Computed values

At the N12 level, Pt4ZnCuAl2 (Cmmm) shows a formation energy per atom of -0.76 eV atom⁻¹.
At the SCAN level, Ba1 Cu4 Pt2 (I4/mmm) shows a formation energy per atom of -0.22 eV atom⁻¹.
At the DFT-PBEsol level, Fe2 Mn1 N1 Zn1 (P4/mmm) shows a formation energy per atom of -0.26 eV atom⁻¹.
According to r²SCAN+rVV10, In2 Ni3 Sn1 (R32) has a formation energy per atom of -0.11 eV atom⁻¹.
At the PET-MAD-S 1.6 (machine-learned potential) level, Mo3 V2 Zr1 (Cmmm) shows a formation energy per atom of 0.01 eV atom⁻¹.
At the DFT-PBEsol level, As2 Br1 Ca4 I1 (R-3m) shows a formation energy per atom of -1.56 eV atom⁻¹.
At the SCAN level, K2TiNbO6 (Fm-3m) shows a formation energy per atom of -2.63 eV atom⁻¹.
At the DFT-PBEsol level, C2 La2 Ni1 (I4/mmm) shows a formation energy per atom of -0.01 eV atom⁻¹.
According to MS-B86bl, WHf2O6 (C2) (remark: doubtful: it includes the strain energy of another functional's geometry) has a formation energy per atom of -2.48 eV atom⁻¹.
According to DFT-PBEsol, Ag1 Cu2 Pt1 (Ama2) has a formation energy per atom of 0.01 eV atom⁻¹.
At the DFT (r2SCAN) level, Ge2 Si3 Sn3 (P3m1) shows a formation energy per atom of 0.18 eV atom⁻¹.
According to DFT (r2SCAN), Li2 Na1 Nb1 Se4 (I-42m) (remark: doubtful: it relaxed to a cell whose proportions differ from the given one's by over 8%) has a formation energy per atom of -1.14 eV atom⁻¹.
At the DFT (r2SCAN) level, Ti4SnC2Se (P-6m2) shows a formation energy per atom of -1.04 eV atom⁻¹.
At the r²SCAN+SOC level, Mo1 Pt1 Ta1 Zn1 (Pmmm) shows a formation energy per atom of -0.29 eV atom⁻¹.
According to r²SCAN+D3(BJ), Ga1 In1 S4 Zn1 (I-4) has a formation energy per atom of -0.92 eV atom⁻¹.
According to WC, Al1 Ga2 P1 Sb2 (Imm2) has a formation energy per atom of -0.22 eV atom⁻¹.
At the DFT-PBEsol level, Au1 Ni1 Sb2 (P-3m1) shows a formation energy per atom of -0.18 eV atom⁻¹.
At the DFT (LDA) level, Fe4Ni5 (I4/mmm) (remark: doubtful: it includes the strain energy of another functional's geometry) shows a formation energy per atom of 0.04 eV atom⁻¹.
According to hybrid DFT (HSE06), Ag2 Cd1 Pt1 (P4mm) (remark: doubtful: it includes the strain energy of another functional's geometry) has a formation energy per atom of -0.15 eV atom⁻¹.
At the PET-OMat-S (machine-learned potential) level, Ca4PdZn (P4/mmm) shows a formation energy per atom of -0.33 eV atom⁻¹.
According to hybrid DFT (HSE06), Bi2 Mg1 Ni2 Y1 (P-3m1) has a formation energy per atom of -0.45 eV atom⁻¹.
According to DFT (LDA), B1 Bi1 S4 Sr1 (C2/m) (remark: doubtful: it includes the strain energy of another functional's geometry) has a formation energy per atom of -0.99 eV atom⁻¹.
According to DFT (LDA), Li5Ag (P-62m) has a formation energy per atom of -0.10 eV atom⁻¹.
At the rVV10 level, Mo2 Se3 Te1 (C2/m) shows a formation energy per atom of -0.48 eV atom⁻¹.